[DFT (r2SCAN)] In3LuY4 (P-31m): enthalpy of formation = -0.53 eV atom⁻¹
[r²SCAN+rVV10] As2Rb2Zr (I-42d): D_calc = 4.02 g cm⁻³, signed distance to the hull of all other phases (positive above) = 90 meV/atom, E_coh per atom = 3.52 eV atom⁻¹
[DFT (r2SCAN)] In5KS8 (C2/m): net spin moment = 0.00 μB/atom
[hybrid DFT (HSE06)] LaO6SbSr2 (P21/c): computed VBM–CBM gap = 5.52 eV
[DFT (r2SCAN)] AgSbSe2 (C2/c): effective mass of electrons = 0.62 m₀
[a learned potential, quasi-harmonic to first order, on a structure that the potential relaxed and DFT didn't] In3La4 (I-43d): average linear thermal expansion coefficient at 300 K (machine-learning potential) = 11.1 ppm/°C, mean αL (ML potential, 300–1000 K) = 11.2 ppm/°C, mean Grüneisen constant at 300 K using a machine-learned force field = 1.28, thermal pressure coefficient at 300 K from a machine-learning potential = 1.60 MPa/K, linear thermal expansion coefficient along the a axis at 300 K from a machine-learning potential = 11.1 ppm/°C, coefficient of thermal expansion in the b direction at 300 K calculated with a machine learning interatomic potential = 11.1 ppm/°C
[r²SCAN+rVV10] Bi3BrSe4 (C2/m): principal component of the electric field gradient at the bromine nucleus = -8.39 10²¹ V/m², EFG asymmetry parameter η at Br = 0.48, nuclear quadrupole resonance frequency of ⁷⁹Br = 32.5 MHz, ⁷⁹Br quadrupolar coupling constant CQ = 62.60 MHz
[DFT (PBE)] BaNaSb (P63/mmc): net spin moment = 0.00 μB/atom
[r²SCAN+U] Ag2CoF6Li (C2/m): enthalpy of formation = -2.00 eV atom⁻¹
[DFT (r2SCAN)] Ni3P3V2 (Amm2): Fermi velocity (RMS average) = 2.13 10⁵ m/s
[DFT (r2SCAN)] ThZr(CN2)N2 (P4mm): net spin moment = 0.00 μB/atom
[DFT (r2SCAN)] Al2Li4MgTi (R-3m): D_calc = 1.96 g cm⁻³, signed distance to the hull of all other phases (positive above) = 186 meV/atom, E_coh per atom = 2.49 eV atom⁻¹, density of states at the Fermi energy = 0.38 per eV per atom